We ran RPBE on r2SCAN geometries on Os hopping between interstitial positions in Mo$_{3}$Si [Pm$\bar{3}$n, cubic] (remark: not checked against measurements; a lower, disordered structure isn't counted) and found that its 3D migration barrier is 1.18 eV, its solution energy at the highest saddle point, relative to bulk Os is 7.63 eV, its energy of the true interstitial relative to the lowest-energy configuration, in which it occupies a host site is 0.20 eV and its direct interstitial hopping barrier (no intermediate substitutional configuration) is 1.13 eV.

When Sb hopping between interstitial positions in BN [F$\bar{4}$3m, cubic] (path: the lowest for long-range travel, charge +3) is calculated with DFT-HSE06 (remark: depends on the cell's size; not checked against measurements), the diffusion energy barrier is 6.53 eV.

When Ir migration by the vacancy mechanism in Ti5Si3 [P63/mcm] (on Ti's site, paired with a vacancy of Ti) is calculated with optB86b-vdW on r2SCAN geometries (remark: not checked against measurements; activation energies built on it missed their lab check), the activation energy for migration in the [001] direction is 2.97 eV, the upper bound on the 3D migration barrier is 3.32 eV and the highest transition-state energy among the impurity hops, referenced to the ground-state impurity–vacancy complex is 2.52 eV.

When Li diffusing by the vacancy mechanism in Hf [P6$_{3}$/mmc, hexagonal] (on Hf's site, paired with a vacancy of Hf) is calculated with DFT-r2SCAN (remark: not checked against measurements), the activation energy for migration within the (001) plane is 0.95 eV, the upper bound on the 3D migration barrier is 1.04 eV, the highest transition-state energy among the impurity hops, referenced to the ground-state impurity–vacancy complex is 0.67 eV and the solute–vacancy binding energy (positive = attractive) is 0.04 eV.

When Br hopping between interstitial positions in rutile GeO$_{2}$ [P4$_{2}$/mnm, tetragonal] (path: the lowest for long-range travel along one line, charge +1) is calculated with DFT-HSE06 (remark: not checked against measurements), the diffusion energy barrier is 0.79 eV, the activation volume for migration (positive when the barrier increases with pressure) is -0.3 Å3, the ∂E$_{m}$/∂ε$_{biax}$ in the (001) plane, tensile strain positive is -42 meV/%, the lowest (signed) strain coefficient of the migration energy among orientations, under uniaxial tension along [100] is -24 meV/% and the maximum strain derivative of the migration barrier over orientations, uniaxial stress along [100] (tensile strain positive) is 1 meV/%.

When Cd migration by the vacancy mechanism in HfN [Fm-3m] (on N's site, paired with a vacancy of N) is calculated with PBEsol on r2SCAN geometries (remark: not checked against measurements; activation energies built on it missed their lab check), the 3D migration barrier is 3.25 eV and the highest transition-state energy among the impurity hops, referenced to the ground-state impurity–vacancy complex is 2.88 eV.

When Rh hopping between interstitial positions in Ta [P4$_{2}$/mnm, tetragonal] is calculated with PBEsol on r2SCAN geometries (remark: not checked against measurements; activation energies built on it missed their lab check), the 3D migration barrier is 1.29 eV.

When diffusion of the pair of substitutional Zn and a vacancy on Al sites along the Σ5 (310)[001] symmetric tilt grain boundary in CsCl-type IrAl is calculated with DFT-r2SCAN (remark: not checked against measurements), the energy barrier to migration along [001] is 1.09 eV, the energy barrier to migration along [1$\bar{3}$0] is 4.17 eV, the lowest activation energy for migration along the boundary minus that in the bulk is -1.49 eV and the migration barrier in the easiest direction minus the bulk's, plus the segregation energy is -1.05 eV.

We ran DFT-PBEsol on diffusion of the pair of substitutional Cl and a vacancy on Al sites along the Σ5 (310)[001] symmetric tilt grain boundary in CsCl-type NiAl (remark: not checked against measurements; a path might leave an antisite behind; a lower path may exist) and found that its energy barrier to migration along [1$\bar{3}$0] is 3.43 eV, its lowest activation energy for migration along the boundary minus that in the bulk is -0.52 eV and its migration barrier in the easiest direction minus the bulk's, plus the segregation energy is -2.84 eV.

When Ti diffusing by the vacancy mechanism in Nb$_{4}$N$_{3}$ [I4/mmm, tetragonal] (on Nb's site, paired with a vacancy of Nb) is calculated with HSE06 on r2SCAN geometries (remark: not checked against measurements; a hybrid on so coarse a k-mesh is unreliable in a metal; activation energies built on it missed their lab check), the activation energy for migration within the (001) plane is 3.43 eV and the highest transition-state energy among the impurity hops, referenced to the ground-state impurity–vacancy complex is 3.43 eV.

When diffusion of the pair of substitutional Cl and a vacancy on Co sites in bulk fluorite CoSi2 is calculated with DFT-r2SCAN (remark: not checked against measurements; a path might leave an antisite behind), the energy barrier for migration is 2.72 eV.

We ran DFT-PBEsol on the Sn–vacancy pair moving on the Ca sublattice in CaF$_{2}$ [Fm$\bar{3}$m, cubic] (path: the lowest for long-range travel, charge 0) (remark: not checked against measurements) and found that its diffusion energy barrier is 1.82 eV.

We ran PBEsol on r2SCAN geometries on Sb diffusing by the vacancy mechanism in TiN [Fm$\bar{3}$m, cubic] (on Ti's site, paired with a vacancy of Ti) (remark: not checked against measurements; activation energies built on it missed their lab check) and found that its 3D migration barrier is 3.88 eV and its highest transition-state energy among the impurity hops, referenced to the ground-state impurity–vacancy complex is 2.70 eV.

When Mo migration by the vacancy mechanism in NbSi2 [P6222] (on Nb's site, paired with a vacancy of Nb) is calculated with optB86b-vdW on r2SCAN geometries (remark: not checked against measurements; an upper bound; activation energies built on it missed their lab check), the activation energy for migration in the [001] direction is 4.99 eV, the upper bound on the 3D migration barrier is 5.07 eV and the highest transition-state energy among the impurity hops, referenced to the ground-state impurity–vacancy complex is 4.92 eV.

When diffusion of the interstitial N along the (103)[010] symmetric tilt grain boundary in C11b WSi2 is calculated with DFT-r2SCAN (remark: not checked against measurements), the energy barrier to migration along [010] is 0.79 eV, the energy barrier to migration along [$\bar{3}$01] is 2.19 eV, the lowest activation energy for migration along the boundary minus that in the bulk is -0.10 eV and the migration barrier in the easiest direction minus the bulk's, plus the segregation energy is -1.53 eV.

We ran optB86b-vdW on r2SCAN geometries on Ti diffusing by the vacancy mechanism in Mo$_{3}$Al [Pm$\bar{3}$n, cubic] (on Mo's site, paired with a vacancy of Mo) (remark: not checked against measurements; an upper bound; activation energies built on it missed their lab check) and found that its 3D migration barrier is 3.36 eV and its highest transition-state energy among the impurity hops, referenced to the ground-state impurity–vacancy complex is 2.81 eV.